Computed values

Crystal & Method & Remark & lg(k_des/s⁻¹) at T = 200 °C & lg(k_des/s⁻¹) at T = 300 °C & lg(k_des/s⁻¹) at T = 400 °C \\
\hline
MoO2I on the (110) surface of molybdenum & detailed balance with unit sticking on optB88-vdW//rev-vdW-DF2 & the same calculation in rev-vdW-DF2 missed its lab check on binding energies; a bond is so stretched that an adsorbate may be little more than its pieces; some starts fell apart, so it may be short-lived & -46.3 & -34.9 & -26.9 \\